crystal & system & functional & remark & relative energy (bulk P42/mnm rutile plus free HCl at 0 K taken as zero) [meV per cation] \\
\hline
substrate-free TiO$_2$ film (tetragonal rutile, P42/mnm) with (001) orientation and 10 layers of cations & (2×2) surface cell of 84 Å², 4 HCl adsorbed per side & r2SCAN+rVV10 & not checked against measurements; these methods wrongly put other TiO2 phases below rutile & 75.8 \\